Formula & Theory & Remark & Result \\
\hline
KErTe$_{2}$(10$\bar{1}$1) with a CuInSe$_{2}$(110) overlayer & r²SCAN+rVV10 & - & work of separation 0.39 J/m²; shortest distance across 2.57 Å; interface dipole 1.16 eV \\
Pnnm PtO2(110) on Fm-3m PbSe(100) & r²SCAN+rVV10 & - & work of separation 1.43 J/m²; shortest distance across 2.32 Å; interface dipole 2.50 eV \\
Sb$_{2}$Se$_{3}$(100) with a Zr$_{5}$Ge$_{3}$(10$\bar{1}$0) overlayer & r²SCAN+rVV10 & this method failed a lab check: work of separation & work of separation 2.79 J/m² \\
Ni(001)–β-gallia-structured Ga$_{2}$O$_{3}$(010) interface & r²SCAN+rVV10 & this method failed a lab check: a work of adhesion's change between two substrates & work of separation 2.52 J/m²; work of adhesion (at most twice the metal's surface energy) 2.52 J/m²; contact angle 98 degrees \\
ZnPdF$_{6}$(01$\bar{1}$2) with a TaIr$_{3}$(111) overlayer & r²SCAN+rVV10 & this method failed a lab check: work of separation & work of separation 3.01 J/m² \\
InAs(110) with a Ni(110) overlayer & r²SCAN+rVV10 & this method failed a lab check: work of separation & work of separation 2.72 J/m² \\
YSF(0001) with a Zr(10$\bar{1}$0) overlayer & r²SCAN+rVV10 & this method failed a lab check: work of separation & work of separation 1.39 J/m² \\
RbH(110) with a Ca$_{2}$SiO$_{4}$(100) overlayer & r²SCAN+rVV10 & - & work of separation 0.86 J/m²; shortest distance across 2.17 Å; interface dipole 0.00 eV \\